compound & case & theory & remark & log10 of the uptake rate ratio of Co(0001) to SiO$_2$ at 250 °C & log10 of the uptake rate ratio of Co(0001) to SiO$_2$ at 350 °C \\
\hline
clean Co(0001) surface versus an a-SiO$_2$ surface with 4.1 OH groups per nm² & initial uptake of bis(acetylacetonato)dicarbonylruthenium with no inhibitor, precursor pressure at the surface 10 Pa & transition-state theory on optB88-vdW//r2SCAN+rVV10 (no better than guessing on published processes) & r2SCAN+rVV10 missed its lab check on sticking probabilities; first steps on ideal surfaces, not a film's selectivity; one patch of a glass that a learned potential made; the slab has a lower form; this approach missed its lab check on selectivity; uptake on Co(0001) may be too high; uptake on SiO2 is rough & 9.8 & 8.8 \\